Relaxed structures from a DFT study of the CsCl-type IrAl(110) / 7 atomic planes of N-terminated rock-salt TaN(111) / CsCl-type IrAl(110) junction

They can include metastable forms and reference structures, such as a clean host or a free molecule. Learned potentials proposed many of the starting structures, and made any amorphous part.

The stack (Al80Ir80N48Ta36), relaxed in r2SCAN under constraints:
244
Lattice="6.064 0 0 0 16.6742 0 0 0 41" pbc="T T F"
Al 0.072 1.219 5.09
Al 3.104 1.219 5.09
Ir 1.588 3.303 5.09
Ir 4.62 3.303 5.09
Al 0.072 5.387 5.09
Al 3.104 5.387 5.09
Ir 1.588 7.471 5.09
Ir 4.62 7.471 5.09
Al 0.072 9.556 5.09
Al 3.104 9.556 5.09
Ir 1.588 11.64 5.09
Ir 4.62 11.64 5.09
Al 0.072 13.724 5.09
Al 3.104 13.724 5.09
Ir 1.588 15.808 5.09
Ir 4.62 15.808 5.09
Ir 1.588 1.219 7.205
Ir 4.62 1.219 7.205
Al 0.072 3.303 7.205
Al 3.104 3.303 7.205
Ir 1.588 5.387 7.205
Ir 4.62 5.387 7.205
Al 0.072 7.471 7.205
Al 3.104 7.471 7.205
Ir 1.588 9.556 7.205
Ir 4.62 9.556 7.205
Al 0.072 11.64 7.205
Al 3.104 11.64 7.205
Ir 1.588 13.724 7.205
Ir 4.62 13.724 7.205
Al 0.072 15.808 7.205
Al 3.104 15.808 7.205
Al 0.063 1.214 9.285
Al 3.095 1.214 9.285
Ir 1.556 3.305 9.323
Ir 4.588 3.305 9.323
Al 0.037 5.39 9.3
Al 3.069 5.39 9.3
Ir 1.568 7.468 9.334
Ir 4.6 7.468 9.334
Al 0.082 9.555 9.282
Al 3.114 9.555 9.282
Ir 1.62 11.647 9.325
Ir 4.652 11.647 9.325
Al 0.107 13.728 9.311
Al 3.139 13.728 9.311
Ir 1.609 15.804 9.342
Ir 4.641 15.804 9.342
Ir 1.562 1.219 11.41
Ir 4.594 1.219 11.41
Al 3.016 3.314 11.43
Al 6.048 3.314 11.43
Ir 1.494 5.386 11.442
Ir 4.526 5.386 11.442
Ir 1.616 9.556 11.401
Ir 4.648 9.556 11.401
Al 0.162 11.655 11.434
Al 3.194 11.655 11.434
Al 0.01 7.457 11.474
Al 3.042 7.457 11.474
Ir 1.682 13.723 11.462
Ir 4.714 13.723 11.462
Al 0.138 15.791 11.491
Al 3.17 15.791 11.491
Al 0.143 9.548 13.449
Al 3.175 9.548 13.449
Al 0.006 1.216 13.458
Al 3.038 1.216 13.458
Ir 1.356 3.282 13.609
Ir 4.388 3.282 13.609
Al 2.894 5.358 13.595
Al 5.926 5.358 13.595
Ir 1.435 7.449 13.627
Ir 4.467 7.449 13.627
Ir 1.822 11.607 13.61
Ir 4.854 11.607 13.61
Al 0.285 13.698 13.64
Al 3.317 13.698 13.64
Ir 1.754 15.789 13.652
Ir 4.786 15.789 13.652
Ta 2.658 3.182 15.931
Ta 5.69 3.182 15.931
Ta 0.515 11.527 15.934
Ta 3.547 11.527 15.934
Ta 0.873 0.278 15.988
Ta 3.905 0.278 15.988
Ta 1.179 5.779 15.989
Ta 4.211 5.779 15.989
Ta 2.288 8.585 15.981
Ta 5.32 8.585 15.981
Ta 2.002 14.147 16.061
Ta 5.034 14.147 16.061
N 0.773 9.656 16.609
N 3.805 9.656 16.609
N 2.381 1.334 16.656
N 5.412 1.334 16.656
N 2.669 6.904 16.796
N 5.701 6.904 16.796
N 0.513 15.279 16.827
N 3.545 15.279 16.827
N 1.15 4.011 16.876
N 4.182 4.011 16.876
N 2.02 12.348 16.867
N 5.052 12.348 16.867
N 0.593 11.278 19.419
N 3.625 11.278 19.419
N 2.112 8.571 19.471
N 5.144 8.571 19.471
N 2.112 14.126 19.493
N 5.144 14.126 19.493
N 0.604 0.342 19.773
N 3.636 0.342 19.773
N 0.605 5.738 19.786
N 3.637 5.738 19.786
N 2.122 3.059 20.072
N 5.154 3.059 20.072
Ta 0.598 7.651 20.337
Ta 3.63 7.651 20.337
Ta 2.108 10.511 20.345
Ta 5.14 10.511 20.345
Ta 2.115 15.71 20.519
Ta 5.147 15.71 20.519
Ta 0.596 13.145 20.625
Ta 3.628 13.145 20.625
Ta 0.606 1.935 20.741
Ta 3.638 1.935 20.741
Ta 2.12 4.926 20.845
Ta 5.152 4.926 20.845
N 2.111 12.168 21.509
N 5.143 12.168 21.509
N 0.599 14.936 21.603
N 3.631 14.936 21.603
N 0.599 9.418 21.727
N 3.631 9.418 21.727
N 2.116 6.989 21.798
N 5.148 6.989 21.798
N 2.12 1.207 22.14
N 5.152 1.207 22.14
N 0.605 4.183 22.218
N 3.637 4.183 22.218
Ta 2.118 8.611 22.97
Ta 5.15 8.611 22.97
Ta 2.12 3.672 23.593
Ta 5.152 3.672 23.593
Ta 2.12 0.862 24.019
Ta 5.152 0.862 24.019
N 2.117 10.551 24.118
N 5.149 10.551 24.118
N 0.601 8.007 24.245
N 3.633 8.007 24.245
N 0.604 2.348 24.299
N 3.636 2.348 24.299
N 0.603 16.101 24.47
N 3.635 16.101 24.47
N 2.121 5.262 24.659
N 5.153 5.262 24.659
Ta 0.601 11.283 25.078
Ta 3.633 11.283 25.078
N 0.604 13.267 25.092
N 3.636 13.267 25.092
Ta 2.119 14.754 25.139
Ta 5.151 14.754 25.139
Ta 0.604 6.427 25.28
Ta 3.636 6.427 25.28
Al 0.605 13.079 27.354
Al 3.637 13.079 27.354
Al 0.604 0.544 27.529
Al 3.636 0.544 27.529
Ir 2.12 6.749 27.543
Ir 5.152 6.749 27.543
Al 0.605 8.861 27.473
Al 3.637 8.861 27.473
Ir 2.121 10.948 27.475
Ir 5.153 10.948 27.475
Ir 2.12 15.143 27.596
Ir 5.152 15.143 27.596
Ir 2.12 2.564 27.733
Ir 5.152 2.564 27.733
Al 0.604 4.583 27.682
Al 3.636 4.583 27.682
Al 0.604 10.949 29.617
Al 3.636 10.949 29.617
Al 0.604 2.572 29.723
Al 3.636 2.572 29.723
Al 0.604 6.789 29.705
Al 3.636 6.789 29.705
Ir 2.12 8.862 29.695
Ir 5.152 8.862 29.695
Ir 2.121 13.014 29.694
Ir 5.153 13.014 29.694
Al 0.604 15.086 29.704
Al 3.636 15.086 29.704
Ir 2.12 0.464 29.791
Ir 5.152 0.464 29.791
Ir 2.12 4.723 29.794
Ir 5.152 4.723 29.794
Ir 2.12 2.601 31.841
Ir 5.152 2.601 31.841
Ir 2.12 6.792 31.844
Ir 5.152 6.792 31.844
Al 0.604 8.867 31.82
Al 3.636 8.867 31.82
Ir 2.12 10.934 31.807
Ir 5.152 10.934 31.807
Al 0.604 13.005 31.809
Al 3.636 13.005 31.809
Ir 2.12 15.077 31.848
Ir 5.152 15.077 31.848
Al 0.604 0.503 31.852
Al 3.636 0.503 31.852
Al 0.604 4.691 31.867
Al 3.636 4.691 31.867
Ir 2.12 0.514 33.945
Ir 5.152 0.514 33.945
Al 0.604 2.598 33.945
Al 3.636 2.598 33.945
Ir 2.12 4.683 33.945
Ir 5.152 4.683 33.945
Al 0.604 6.767 33.945
Al 3.636 6.767 33.945
Ir 2.12 8.851 33.945
Ir 5.152 8.851 33.945
Al 0.604 10.935 33.945
Al 3.636 10.935 33.945
Ir 2.12 13.02 33.945
Ir 5.152 13.02 33.945
Al 0.604 15.104 33.945
Al 3.636 15.104 33.945
Al 0.604 0.514 36.059
Al 3.636 0.514 36.059
Ir 2.12 2.598 36.059
Ir 5.152 2.598 36.059
Al 0.604 4.683 36.059
Al 3.636 4.683 36.059
Ir 2.12 6.767 36.059
Ir 5.152 6.767 36.059
Al 0.604 8.851 36.059
Al 3.636 8.851 36.059
Ir 2.12 10.935 36.059
Ir 5.152 10.935 36.059
Al 0.604 13.02 36.059
Al 3.636 13.02 36.059
Ir 2.12 15.104 36.059
Ir 5.152 15.104 36.059

The stack (Al80Ir80N48Ta36), relaxed in r2SCAN under constraints:
244
Lattice="6.064 0 0 0 16.6742 0 0 0 41" pbc="T T F"
Ir 0.072 1.913 5.54
Ir 3.104 1.913 5.54
Al 1.588 3.998 5.54
Al 4.62 3.998 5.54
Ir 0.072 6.082 5.54
Ir 3.104 6.082 5.54
Al 1.588 8.166 5.54
Al 4.62 8.166 5.54
Ir 0.072 10.25 5.54
Ir 3.104 10.25 5.54
Al 1.588 12.335 5.54
Al 4.62 12.335 5.54
Ir 0.072 14.419 5.54
Ir 3.104 14.419 5.54
Al 1.588 16.503 5.54
Al 4.62 16.503 5.54
Al 1.588 1.913 7.655
Al 4.62 1.913 7.655
Ir 0.072 3.998 7.655
Ir 3.104 3.998 7.655
Al 1.588 6.082 7.655
Al 4.62 6.082 7.655
Ir 0.072 8.166 7.655
Ir 3.104 8.166 7.655
Al 1.588 10.25 7.655
Al 4.62 10.25 7.655
Ir 0.072 12.335 7.655
Ir 3.104 12.335 7.655
Al 1.588 14.419 7.655
Al 4.62 14.419 7.655
Ir 0.072 16.503 7.655
Ir 3.104 16.503 7.655
Ir 0.062 1.9 9.777
Ir 3.094 1.885 9.761
Al 1.57 3.978 9.754
Al 4.603 3.977 9.783
Ir 0.055 6.075 9.757
Ir 3.088 6.074 9.766
Al 1.579 8.167 9.78
Al 4.608 8.168 9.787
Ir 0.076 10.257 9.774
Ir 3.11 10.265 9.766
Al 1.606 12.339 9.752
Al 4.637 12.34 9.75
Ir 0.094 14.426 9.752
Ir 3.125 14.428 9.752
Al 1.594 16.506 9.766
Al 4.628 16.505 9.764
Ir 3.058 3.938 11.818
Ir 0.112 12.361 11.836
Ir 3.146 12.366 11.837
Al 4.575 1.892 11.942
Ir 0.046 3.96 11.865
Al 1.507 6.058 11.857
Al 4.628 6.068 11.864
Ir 0.05 8.181 11.893
Ir 3.071 8.178 11.866
Al 1.594 10.248 11.904
Al 4.618 10.25 11.903
Al 1.666 14.421 11.884
Al 4.698 14.423 11.882
Ir 0.099 16.479 11.874
Ir 3.129 16.477 11.878
Al 1.548 1.91 11.951
Ir 3.076 6.03 13.777
Ir 6.011 1.849 14.018
Ir 2.928 1.869 14.026
Al 4.519 3.867 13.955
Ir 0.036 6.048 13.972
Ir 0.088 10.318 13.962
Ir 3.118 10.339 13.963
Al 1.683 12.336 14.042
Ir 0.25 14.347 13.976
Ir 3.296 14.342 13.983
Al 4.733 12.326 14.063
Al 1.557 16.473 14.083
Al 4.573 16.505 14.093
Al 1.566 8.16 14.243
Al 4.537 8.215 14.157
Al 1.452 4.001 14.59
N 1.033 15.447 15.801
N 4.063 15.446 15.8
Ta 4.213 5.661 16.001
N 2.674 1.379 16.123
N 5.716 1.37 16.112
N 4.26 8.517 16.073
N 1.274 8.66 16.107
N 6.053 6.324 16.199
N 4.237 3.848 16.503
N 1.192 3.857 16.514
Ta 1.111 10.735 16.508
Ta 4.15 10.703 16.517
N 2.606 12.14 16.592
N 5.606 12.146 16.587
Ta 2.566 14.184 16.614
Ta 5.601 14.189 16.617
N 2.629 6.267 16.786
Ta 1.096 0.398 17.221
Ta 4.131 0.402 17.216
Ta 5.832 7.987 17.295
Ta 2.776 8.105 17.357
Ta 2.688 2.906 17.493
Ta 5.718 2.887 17.494
Ta 1.107 5.531 17.78
N 2.685 10.126 18.149
N 5.705 10.083 18.103
N 1.066 13.605 18.141
N 4.099 13.607 18.139
N 2.604 15.84 18.125
N 5.64 15.835 18.125
Ta 2.608 12.17 18.727
Ta 5.635 12.157 18.715
N 1.19 2.148 18.787
N 4.212 2.136 18.784
N 4.247 7.463 18.769
N 1.241 7.575 18.761
N 2.669 4.599 19.19
N 5.763 4.551 19.193
Ta 1.085 15.21 19.543
Ta 4.118 15.214 19.527
Ta 1.143 9.53 19.694
Ta 4.231 9.478 19.698
Ta 2.702 0.988 19.755
Ta 5.723 0.989 19.759
Ta 5.754 6.559 19.836
Ta 2.652 6.541 19.938
N 1.076 11.635 20.321
N 4.115 11.618 20.317
Ta 4.256 3.966 20.624
N 2.593 14.09 20.552
N 5.618 14.097 20.557
Ta 1.227 3.927 20.687
N 2.733 8.547 20.917
N 5.739 8.511 20.91
N 1.167 0.333 21.155
N 4.198 0.312 21.15
N 2.753 2.518 21.221
N 5.759 2.516 21.226
N 4.252 6.047 21.338
N 1.182 6.039 21.366
Ta 2.576 10.633 21.723
Ta 5.633 10.626 21.734
Ta 1.073 13.263 21.828
Ta 4.105 13.296 21.836
Ta 2.661 15.784 22.061
Ta 5.702 15.784 22.061
Ta 1.172 8.224 22.329
Ta 4.232 8.241 22.386
Ta 1.225 1.926 22.729
Ta 4.254 1.938 22.714
Ta 2.763 5.413 22.735
Ta 5.782 5.398 22.737
N 4.306 3.978 22.825
N 2.576 12.391 22.843
N 5.604 12.39 22.839
N 1.294 3.974 22.858
N 1.061 9.998 23.12
N 4.081 10.026 23.102
N 1.097 14.847 23.155
N 4.126 14.848 23.164
N 2.713 0.678 23.525
N 5.738 0.679 23.525
N 2.711 7.396 23.559
N 5.758 7.392 23.584
Al 2.317 12.316 24.748
Al 5.343 12.316 24.747
Al 1.746 3.954 24.983
Al 4.78 3.953 25.007
Ir 0.238 1.938 25.242
Ir 3.274 1.939 25.24
Ir 0.783 10.298 25.236
Ir 3.815 10.285 25.232
Ir 0.765 14.356 25.237
Ir 3.798 14.354 25.242
Al 2.15 16.37 25.176
Al 5.181 16.369 25.171
Ir 0.283 5.989 25.29
Ir 3.319 5.989 25.289
Al 5.222 8.25 25.271
Al 2.181 8.25 25.251
Al 1.927 1.888 27.334
Al 4.958 1.888 27.337
Ir 0.434 3.956 27.315
Ir 3.465 3.957 27.317
Al 1.954 6.04 27.332
Al 4.987 6.04 27.336
Al 2.153 10.27 27.291
Al 5.185 10.271 27.291
Ir 0.608 12.32 27.33
Ir 3.64 12.319 27.327
Al 2.135 14.363 27.287
Al 5.168 14.363 27.288
Ir 0.515 16.489 27.342
Ir 3.548 16.49 27.344
Ir 0.565 8.137 27.359
Ir 3.594 8.138 27.355
Ir 0.491 1.891 29.443
Ir 3.523 1.892 29.443
Al 2.002 3.969 29.43
Al 5.036 3.969 29.429
Ir 0.502 6.047 29.439
Ir 3.533 6.047 29.438
Ir 0.563 10.229 29.437
Ir 3.595 10.229 29.436
Al 2.082 12.313 29.41
Al 5.114 12.313 29.41
Ir 0.556 14.397 29.436
Ir 3.588 14.395 29.435
Al 2.043 16.468 29.442
Al 5.075 16.468 29.443
Al 2.06 8.152 29.455
Al 5.09 8.152 29.453
Al 2.044 1.888 31.548
Al 5.076 1.888 31.548
Ir 0.528 3.972 31.548
Ir 3.56 3.972 31.548
Al 2.044 6.056 31.548
Al 5.076 6.056 31.548
Ir 0.528 8.14 31.548
Ir 3.56 8.14 31.548
Al 2.044 10.225 31.548
Al 5.076 10.225 31.548
Ir 0.528 12.309 31.548
Ir 3.56 12.309 31.548
Al 2.044 14.393 31.548
Al 5.076 14.393 31.548
Ir 0.528 16.478 31.548
Ir 3.56 16.478 31.548
Ir 0.528 1.888 33.662
Ir 3.56 1.888 33.662
Al 2.044 3.972 33.662
Al 5.076 3.972 33.662
Ir 0.528 6.056 33.662
Ir 3.56 6.056 33.662
Al 2.044 8.14 33.662
Al 5.076 8.14 33.662
Ir 0.528 10.225 33.662
Ir 3.56 10.225 33.662
Al 2.044 12.309 33.662
Al 5.076 12.309 33.662
Ir 0.528 14.393 33.662
Ir 3.56 14.393 33.662
Al 2.044 16.478 33.662
Al 5.076 16.478 33.662

The stack (Al80Ir80N48Ta36), relaxed in r2SCAN under constraints:
244
Lattice="6.064 0 0 0 16.6742 0 0 0 41" pbc="T T F"
Ir 0.072 1.913 6.5
Ir 3.104 1.913 6.5
Al 1.588 3.998 6.5
Al 4.62 3.998 6.5
Ir 0.072 6.082 6.5
Ir 3.104 6.082 6.5
Al 1.588 8.166 6.5
Al 4.62 8.166 6.5
Ir 0.072 10.25 6.5
Ir 3.104 10.25 6.5
Al 1.588 12.335 6.5
Al 4.62 12.335 6.5
Ir 0.072 14.419 6.5
Ir 3.104 14.419 6.5
Al 1.588 16.503 6.5
Al 4.62 16.503 6.5
Al 1.588 1.913 8.615
Al 4.62 1.913 8.615
Ir 0.072 3.998 8.615
Ir 3.104 3.998 8.615
Al 1.588 6.082 8.615
Al 4.62 6.082 8.615
Ir 0.072 8.166 8.615
Ir 3.104 8.166 8.615
Al 1.588 10.25 8.615
Al 4.62 10.25 8.615
Ir 0.072 12.335 8.615
Ir 3.104 12.335 8.615
Al 1.588 14.419 8.615
Al 4.62 14.419 8.615
Ir 0.072 16.503 8.615
Ir 3.104 16.503 8.615
Ir 0.044 1.91 10.726
Ir 3.076 1.911 10.727
Ir 0.037 6.078 10.726
Ir 3.069 6.077 10.727
Al 1.574 8.154 10.71
Al 4.604 8.154 10.708
Ir 0.099 10.259 10.723
Ir 3.131 10.259 10.724
Al 1.629 12.338 10.733
Al 4.662 12.338 10.732
Ir 0.109 14.416 10.72
Ir 3.142 14.415 10.719
Al 1.59 16.513 10.72
Al 4.621 16.513 10.721
Al 1.55 3.994 10.753
Al 4.582 3.994 10.753
Ir 3.025 3.987 12.835
Ir 6.057 3.986 12.832
Ir 0.035 8.169 12.803
Ir 3.071 8.169 12.808
Al 1.677 10.266 12.827
Al 4.71 10.267 12.831
Ir 3.2 12.35 12.845
Ir 0.166 12.35 12.847
Al 1.706 14.418 12.826
Al 4.738 14.418 12.829
Ir 0.085 16.491 12.82
Ir 3.117 16.491 12.819
Al 1.496 1.943 12.874
Al 4.529 1.943 12.875
Al 1.479 6.035 12.871
Al 4.512 6.036 12.871
Ir 2.867 1.953 14.921
Ir 5.899 1.951 14.926
Ir 2.849 6.022 14.931
Ir 5.881 6.009 14.926
Al 1.442 8.057 14.891
Al 4.483 8.056 14.911
Ir 0.317 10.318 14.872
Ir 3.345 10.318 14.874
Ir 0.363 14.369 14.921
Ir 3.391 14.367 14.923
Al 1.484 16.612 14.991
Al 4.514 16.61 14.986
Al 1.884 12.353 15.156
Al 4.918 12.353 15.179
Al 1.321 3.991 15.416
Al 4.348 3.99 15.414
N 0.906 8.914 16.579
N 3.954 8.91 16.603
N 0.926 15.627 16.637
N 3.951 15.629 16.638
N 2.538 1.459 16.998
N 5.568 1.46 17.007
N 5.603 6.308 17.043
N 2.583 6.28 17.06
N 1.06 3.917 17.323
N 4.088 3.916 17.32
N 2.358 12.329 17.338
N 5.371 12.332 17.304
Ta 0.882 10.908 17.426
Ta 3.901 10.893 17.427
Ta 2.411 14.369 17.448
Ta 5.439 14.381 17.434
Ta 2.432 8.065 17.776
Ta 5.492 8.083 17.834
Ta 0.962 0.523 18.102
Ta 4.004 0.523 18.102
Ta 2.559 3.011 18.326
Ta 5.591 3.043 18.334
Ta 1.031 5.68 18.429
Ta 4.088 5.674 18.439
N 2.412 10.259 18.825
N 5.482 10.267 18.796
N 0.905 13.791 18.936
N 3.911 13.789 18.941
N 2.466 15.994 19.013
N 5.497 15.973 19.008
N 3.931 7.76 19.246
N 0.925 7.795 19.253
Ta 2.409 12.34 19.538
Ta 5.437 12.38 19.475
N 1.046 2.21 19.606
N 4.072 2.216 19.611
N 2.55 4.688 19.846
N 5.588 4.672 19.841
Ta 4.012 9.765 20.225
Ta 0.911 9.748 20.326
Ta 0.941 15.317 20.404
Ta 3.962 15.318 20.407
Ta 2.433 6.829 20.465
Ta 5.522 6.777 20.469
Ta 2.546 1.092 20.636
Ta 5.579 1.097 20.62
N 3.995 11.708 20.973
N 0.901 11.756 20.969
Ta 1.029 4.15 21.447
Ta 4.056 4.136 21.436
N 5.423 8.731 21.402
N 2.417 8.843 21.393
N 2.453 14.171 21.379
N 5.474 14.158 21.376
N 1.024 0.471 22.038
N 4.06 0.467 22.037
N 2.565 2.7 22.023
N 5.598 2.701 22.021
N 3.98 6.18 22.014
N 0.959 6.223 22.06
Ta 5.558 10.775 22.382
Ta 0.946 13.42 22.669
Ta 3.976 13.401 22.669
Ta 3.889 8.202 22.806
Ta 0.832 8.319 22.868
Ta 2.533 15.905 22.947
Ta 5.569 15.908 22.942
N 4.036 10.04 23.377
Ta 1.063 2.118 23.546
Ta 4.099 2.122 23.549
N 1.059 4.16 23.576
N 4.058 4.166 23.571
Ta 2.515 5.603 23.646
N 5.472 12.449 23.649
Ta 5.554 5.572 23.655
N 2.428 12.458 23.66
N 0.611 9.982 23.964
N 3.99 14.928 24.039
N 5.39 7.647 24.055
N 2.404 7.789 24.09
N 0.948 14.937 24.05
Ta 2.451 10.645 24.162
N 2.601 0.86 24.363
N 5.632 0.859 24.362
Al 5.212 12.305 25.572
Al 5.098 8.146 25.92
Al 2.127 8.091 26.006
Al 1.931 3.98 26.099
Al 4.981 3.97 26.12
Ir 3.736 14.437 26.137
Ir 0.653 14.457 26.144
Al 2.091 16.476 26.07
Al 5.108 16.507 26.079
Ir 0.35 1.96 26.187
Ir 3.368 1.964 26.18
Ir 0.512 5.989 26.2
Ir 3.546 5.967 26.2
Ir 0.564 10.258 26.19
Al 2.146 12.44 26.207
Ir 3.588 10.276 26.386
Al 2.089 14.414 28.221
Al 5.116 14.396 28.211
Al 1.966 1.883 28.281
Al 4.998 1.886 28.278
Ir 0.488 3.945 28.327
Ir 3.518 3.94 28.326
Al 2.046 6.056 28.259
Al 5.07 6.058 28.259
Ir 0.55 8.126 28.27
Ir 3.593 8.129 28.296
Al 2.036 10.238 28.298
Al 5.158 10.249 28.305
Ir 0.555 12.347 28.298
Ir 3.607 12.368 28.345
Ir 0.502 16.502 28.289
Ir 3.535 16.504 28.285
Ir 0.506 1.88 30.41
Ir 3.539 1.879 30.411
Al 2.028 3.967 30.412
Al 5.058 3.967 30.41
Ir 0.524 6.049 30.389
Ir 3.554 6.041 30.396
Al 2.056 8.138 30.376
Al 5.085 8.139 30.383
Ir 0.545 10.232 30.406
Ir 3.576 10.232 30.397
Al 2.061 12.329 30.379
Al 5.094 12.329 30.408
Ir 0.538 14.407 30.386
Ir 3.57 14.422 30.401
Al 2.037 16.476 30.398
Al 5.07 16.474 30.397
Al 2.044 1.888 32.508
Al 5.076 1.888 32.508
Ir 0.528 3.972 32.508
Ir 3.56 3.972 32.508
Al 2.044 6.056 32.508
Al 5.076 6.056 32.508
Ir 0.528 8.14 32.508
Ir 3.56 8.14 32.508
Al 2.044 10.225 32.508
Al 5.076 10.225 32.508
Ir 0.528 12.309 32.508
Ir 3.56 12.309 32.508
Al 2.044 14.393 32.508
Al 5.076 14.393 32.508
Ir 0.528 16.478 32.508
Ir 3.56 16.478 32.508
Ir 0.528 1.888 34.622
Ir 3.56 1.888 34.622
Al 2.044 3.972 34.622
Al 5.076 3.972 34.622
Ir 0.528 6.056 34.622
Ir 3.56 6.056 34.622
Al 2.044 8.14 34.622
Al 5.076 8.14 34.622
Ir 0.528 10.225 34.622
Ir 3.56 10.225 34.622
Al 2.044 12.309 34.622
Al 5.076 12.309 34.622
Ir 0.528 14.393 34.622
Ir 3.56 14.393 34.622
Al 2.044 16.478 34.622
Al 5.076 16.478 34.622
